When hexagonal NbMo$_{3}$S$_{8}$ (space group P-6m2) (uniaxial strain ε = +0.75% along [0001]) is calculated with GFN1-xTB (tight binding) (remark: doubtful: it relaxed to a cell whose proportions differ from the given one's by over 8%), the D(E) averaged from about 0.4 eV below to about 0.4 eV above E$_{F}$ is 0.227 states/eV per atom, the strain-induced change in total energy is 0.258 meV per atom and the applied uniaxial stress (σ > 0 for tension) is 0.627 GPa. We ran DFT (PBEsol) on tetragonal calcium titanium trioxide (space group I4/mcm) and found that its theoretical band gap is 2.34 eV. In experiments on CaTiO3 (orthorhombic, Pnma), the band gap is 3.6 eV. We ran GFN1-xTB (tight binding) on anatase titanium(IV) oxide (space group I4$_{1}$/amd) (biaxially strained by -1% in the (001) plane) and found that its strain-induced change in total energy is 1.380 meV per atom and its avg. in-plane stress (+ = tension) is -2.167 GPa. We ran PBE+D3(BJ) on hexagonal AlB$_{5}$N$_{6}$ (space group P-62m) (uniaxial strain ε = -4.5% along [1-100]) and found that its cell volume per atom is 9.2 Å³/atom. We ran hybrid DFT (HSE06) on cubic strontium titanium oxide (space group Pm-3m) (uniaxial strain ∥ [110]: +2%, transverse dimensions constant) and found that its theoretical band gap is 3.25 eV. When unstrained SrTiO3 (cubic perovskite, Pm-3m) is measured, the band gap is 3.25 eV. When half-Heusler TiNiSi (biaxially strained by -1.2% in the (110) plane) is calculated with GW (G0W0 from PBE), the theoretical lowest direct band-gap energy E$_{dir}$ is 1.994 eV. We ran PET-MAD-S 1.6 (machine-learned potential) on MgSnBi2 (space group No. 160) and found that its min. optical phonon freq. at Γ (imag. as negative) is 17.30 cm^-1. We ran PBE+U on tetragonal Na$_{2}$TaVO$_{6}$ (space group P4/mmm) and found that its net spin moment is 0.00 μ_B/atom. When ZnS (space group P3m1) is calculated with DFT-LDA, the theoretical lowest direct band-gap energy E$_{dir}$ is 1.936 eV. In the lab, ZnS (β, F-43m) shows a band gap of 3.6 eV (0 K). When orthorhombic CoAgGe$_{2}$ (space group Pmn2$_{1}$) (4.5 GPa) is calculated with PW91, the D(E) averaged from about 0.2 eV below to about 0.2 eV above E$_{F}$ is 0.383 states/eV per atom. We ran PET-OMAD-S (machine-learned potential) on rhombohedral MgScGaO$_{4}$ (space group R3m) (biaxially strained by -1.6% in the (0001) plane) and found that its cell volume per atom is 11.1 Å³/atom. When rhombohedral CdZnTe$_{2}$ (space group R3m) is calculated with DFT-LDA, the hole effective mass (harmonic mean over directions) is 0.161 m0.